Computed values

We ran PBEsol + dilute-defect thermodynamics on an Al vacancy in cubic AlSc (Pm-3m, no. 221) (remark: the same calculation in r2SCAN missed its lab check on diffusion in compounds) and found that its Arrhenius formation energy at 300 °C at exact stoichiometry is 1.09 eV, its effective formation energy at 300 °C with 0.2 at.% excess Al is 1.59 eV and its effective formation energy at 300 °C with 0.2 at.% excess Sc is 0.62 eV.

When a Ti antisite on the Si site in orthorhombic TiSi (Pnma, no. 62) is calculated with r²SCAN + dilute-defect thermodynamics (remark: not checked against measurements; uses lower magnetic states in which it wasn't relaxed), the Arrhenius formation energy at 300 °C at exact stoichiometry is 3.37 eV, the effective formation energy at 300 °C with 0.2 at.% excess Si is 7.07 eV and the effective formation energy at 300 °C with 0.2 at.% excess Ti is 0.00 eV.

When interstitial Rh in RhSi (P213) (in an open site, not as a dumbbell, lowest such form found) is calculated with RPBE + dilute-defect thermodynamics (remark: not checked against measurements), the Arrhenius formation energy at 300 °C at exact stoichiometry is 3.74 eV, the effective formation energy at 300 °C with 0.2 at.% excess Rh is 2.73 eV and the effective formation energy at 300 °C with 0.2 at.% excess Si is 4.76 eV.

We ran r²SCAN + dilute-defect thermodynamics on an Al antisite on the Pd site in trigonal Al3Pd2 (P-3m1, no. 164) (remark: not checked against measurements) and found that its Arrhenius formation energy at 300 °C at exact stoichiometry is 0.57 eV, its effective formation energy at 300 °C with 0.2 at.% excess Al is -0.01 eV and its effective formation energy at 300 °C with 0.2 at.% excess Pd is 1.57 eV.

When an Al antisite on the Ni site in orthorhombic Al3Ni5 (Cmmm, no. 65) (Wyckoff multiplicity 2, point symmetry D2h, axes chosen so that b > a) is calculated with r²SCAN + dilute-defect thermodynamics (remark: not checked against measurements), the Arrhenius formation energy at 300 °C at exact stoichiometry is 0.43 eV, the effective formation energy at 300 °C with 0.2 at.% excess Al is 0.00 eV and the effective formation energy at 300 °C with 0.2 at.% excess Ni is 0.86 eV.

We ran PBEsol + dilute-defect thermodynamics on a Ti vacancy in tetragonal TiAl3 (I4/mmm, no. 139) (D0₂₂ phase) (remark: the same calculation in r2SCAN missed its lab check on diffusion in compounds) and found that its Arrhenius formation energy at 300 °C at exact stoichiometry is 1.47 eV, its effective formation energy at 300 °C with 0.2 at.% excess Al is 0.51 eV and its effective formation energy at 300 °C with 0.2 at.% excess Ti is 2.42 eV.

When a Si vacancy in cubic CoSi2 (Fm-3m, no. 225) is calculated with r²SCAN + dilute-defect thermodynamics (remark: this method missed its lab check on diffusion in compounds), the Arrhenius formation energy at 300 °C at exact stoichiometry is 2.41 eV, the effective formation energy at 300 °C with 0.2 at.% excess Co is 2.09 eV and the effective formation energy at 300 °C with 0.2 at.% excess Si is 2.60 eV.

When a Si antisite on the Ca site in orthorhombic CaSi (Cmcm, no. 63) is calculated with r²SCAN + dilute-defect thermodynamics (remark: not checked against measurements; uses lower magnetic states in which it wasn't relaxed), the Arrhenius formation energy at 300 °C at exact stoichiometry is 2.32 eV, the effective formation energy at 300 °C with 0.2 at.% excess Ca is 5.13 eV and the effective formation energy at 300 °C with 0.2 at.% excess Si is -0.01 eV.